{"formula": "La2Pd3GeSi4", "sg": "P-4m2", "xc": "HSE06", "calculated band gap [eV]": 0.00}
{"formula": "CsRb3I4", "sg": "Pm-3m, No. 221", "xc": "HSE06", "calculated band gap [eV]": 4.86}
{"formula": "K2VS2F", "sg": "P-3m1, No. 164", "xc": "HSE06", "calculated band gap [eV]": 1.66}
{"formula": "PuMgAsN", "sg": "R-3m", "xc": "HSE06", "calculated band gap [eV]": 0.45}
{"formula": "LaMo2F11", "sg": "Ibam", "xc": "HSE06", "calculated band gap [eV]": 2.88}
{"formula": "CaLaAsSe", "sg": "R3m, No. 160", "xc": "HSE06", "calculated band gap [eV]": 1.29}
{"formula": "TbErW2N6", "sg": "C2/c", "xc": "HSE06", "remark": "4f levels left out", "calculated band gap [eV]": 3.37}
{"formula": "Sr2SbAs2", "sg": "P4/mbm, No. 127", "xc": "HSE06", "calculated band gap [eV]": 0.00}
{"formula": "PbS3", "sg": "P21/m", "xc": "GW (G0W0 from r2SCAN)", "calculated band gap [eV]": 0.83}
{"formula": "C22H18CuN10O14S4", "sg": "P-1", "xc": "r2SCAN+rVV10", "calculated band gap [eV]": 1.51}
{"formula": "Pd2CuGa", "sg": "I4/mmm, No. 139", "xc": "r2SCAN", "calculated band gap [eV]": 0.00}
{"formula": "CsSr2NpO5", "sg": "Immm, No. 71", "xc": "HSE06", "calculated band gap [eV]": 3.29}